Computed values

At the rev-vdW-DF2 level, CH3NCH2 adsorbed on Mo(110) shows a shortest adsorbate-to-substrate C–Mo bond distance of 2.29 Å, a shortest adsorbate-to-substrate H–Mo bond distance of 2.04 Å, a shortest adsorbate-to-substrate N–Mo bond distance of 2.11 Å, a longest C-H bond length in the adsorbate of 1.16 Å and a longest C-N bond length in the adsorbate of 1.47 Å.
At the rev-vdW-DF2 level, CH$_2$C(CH)NH$_2$ on β-Mo$_2$N(001) with both Mo and N atoms in the terminating layer (remark: the program warned about an electronic state) shows a shortest adsorbate-to-substrate C–Mo bond distance of 2.14 Å, a shortest adsorbate-to-substrate H–Mo bond distance of 2.15 Å, a shortest adsorbate-to-substrate N–Mo bond distance of 2.21 Å, a longest C-H bond length in the adsorbate of 1.15 Å, a longest C–C bond in the adsorbed species of 1.44 Å and a C-N bond length of the adsorbed species of 1.45 Å.
At the rev-vdW-DF2 level, CH2NC adsorbed on Si-terminated Mo5Si3(110) shows a shortest adsorbate-to-substrate C–Mo bond distance of 2.11 Å, a longest C-N bond length in the adsorbate of 1.27 Å and a C-H bond length of the adsorbed species of 1.09 Å.
At the r2SCAN+rVV10 level, adsorbed CO on an isolated S-deficient MoS$_2$ monolayer, one out of every 16 upper-face S atoms being absent (coverage 0.72 per nm², intact) (remark: not fully relaxed) shows a shortest C(adsorbate)-Mo(surface) bond length of 2.15 Å and a largest C-O bond length change upon adsorption of 0.058 Å.